Calculated properties

| Crystal | Space group | Case | Theory | Remark | net spin moment [μB per atom] |
|---|---|---|---|---|---|
| CoMoS2Se2 | - | sheet, -1.5% uniaxial strain in its plane, at right angles to a shortest lattice vector | DFT-PBEsol | - | 0.16 |
| orthorhombic B₃CrNi | Cmcm | - | DFT-PBE | - | 0.00 |
| orthorhombic Ru₃Si₃VZr₂ | Amm2 | -4.5% [100] uniaxial strain | DFT-PBEsol | doubtful | 0.05 |
| Ag2CoFeF7 | Ima2 | - | PBE+U | - | 0.18 |